Formula & Case & Functional & Remark & Wall energy [mJ/m²] & Barrier for the whole wall to move one step (with oxygen crossing the cation plane) [mJ/m²] & Field that removes the barrier for the whole wall to move at 0 K (with oxygen crossing the cation plane) [MV/cm] & Change in polarization across the wall (with oxygen crossing the cation plane) [μC/cm²] & Expansion across the wall [pm] \\
\hline
180° (010) wall between ferroelectric domains of Pca21 orthorhombic ZrO$_{2}$ & with the tetragonal pattern reversed and the polar layers in register, which is locally Pbca, strained across the polar axis by 0% along a and -3% along b & r2SCAN+rVV10 & not checked against measurements & -62.6 & 133.1 & 7.8 & 126.9 & -5 \\